| crystal | space group | method | result |
|---|---|---|---|
| cubic ScPtCuSn | F-43m | DFT-r2SCAN | elastic constant C$_{11}$ 144 GPa; elastic constant C$_{12}$ 134 GPa; elastic constant C$_{44}$ 67.5 GPa |
| monoclinic HfTi$_{2}$Ni$_{2}$Pd$_{2}$As$_{4}$ | Pm | DFT-r2SCAN | principal component of the electric field gradient at the hafnium site 10.9 ×10²¹ V/m²; η of the EFG at Hf 0.62; absolute value of eQV_zz/h at the hafnium nucleus 890 MHz; highest ν$_{NQR}$(Hf) 183 MHz |
| orthorhombic YMo$_{3}$B$_{7}$ | Pnma | DFT-r2SCAN | real part of the relative permittivity at 633 nm 5.6; imaginary part of the dielectric function at 633 nm 22 |
| orthorhombic FeNi$_{5}$Pt$_{2}$ | Pbam | DFT-r2SCAN | principal component of the electric field gradient at the iron site 2.28 ×10²¹ V/m²; η of the EFG at Fe 0.48 |